Simulation summary

HSE06 hybrid DFT predicts that Na_{In} in Ti2InN MAX phase (1/8 substitution) has a mean density of states in a window of roughly ±0.4 eV centred on EF of 0.403 states/eV per atom.
r2SCAN meta-GGA gives the KNOF2 (100) surface (Pnma) (10.3 Å thick layer) a specific surface energy of 0.23 J m-2.
MS-PBEl gives V_{S}^× (next to 1 Cd and 3 Zn) in Cd2Zn3S2Te3 (R3m) (30-atom supercell, referenced to the pure elements) (remark: doubtful: it includes the strain energy of another functional's geometry) a formation energy E_f of 2.23 eV.
HSE06 hybrid DFT gives Te_{Sc}^× (site 2 of 3) in Sc5SbTe5 (P-1) (33-atom supercell, referenced to the pure elements) (remark: doubtful: it includes the strain energy of another functional's geometry) a formation energy E_f of 2.49 eV.
DFT (PBEsol) predicts that In_{Mo} in Chevrel-phase Mo3S4 (1/12 substitution) has a substitution energy of 2.66 eV.
EAM (force field) gives the PtAu3 (110) surface (P4/mmm) (8.1 Å thick layer) a specific surface energy of 0.69 J m-2.
HISS predicts that Au2GaSb (I-42d) has a theoretical energy gap of 0.00 eV.
r2SCAN meta-GGA gives V_{Ga}^× (next to 3 As and 1 P) in InGa5P3As3 (Pmm2) (calculated in a cell of 24 atoms) an average outward relaxation of the first-neighbor shell around the defect of -0.182 Å and a maximum atomic displacement in the host lattice of 0.276 Å.
DFT (PBEsol) predicts that a neutral Br vacancy in Rb4PbBr6 (R-3c) (44-atom cell) has a net magnetic moment of the simulation cell (spin only) of 1 μ_B and a highest spin magnetic moment among all atomic sites of 0.318 μ_B.
HSE06 hybrid DFT gives Sr4Cu3Ga (Pmm2) a mean density of states in a window of roughly ±0.4 eV centred on EF of 0.567 states/eV per atom.
rVV10 predicts that V_{F}^× in BiSF (Pnma) (24-atom supercell, referenced to the pure elements) has a formation energy E_f of 4.26 eV.
r2SCAN meta-GGA predicts that the (11-20) surface of YNi2In (R-3m) (8.8 Å film) has a specific surface energy of 1.47 J m-2.
DFT (PBEsol) gives Zr_{Nb} in HfTaNb (P3m1) (1/9 substitution) a substitution energy of 0.24 eV.
PET-OMat-S (machine-learned potential) gives a neutral Co-on-Al antisite (site 1 of 5) in Mo2CoAl9 (P1) (36-atom cell, from the pure elements) a formation energy E_f of 0.04 eV.
r2SCAN meta-GGA gives Co8Si (I4/mmm) a mean density of states in a window of roughly ±0.4 eV centred on EF of 0.752 states/eV per atom, a spin polarization near EF of -61.87 % and a highest spin magnetic moment among all atomic sites of 1.851 μ_B.
SOGGA11 predicts that Ge_{Sb} (site 2 of 4) in In4AlAsSb4 (Imm2) (1/12 substitution) (remark: doubtful: it includes the strain energy of another functional's geometry) has a substitution energy of 0.44 eV.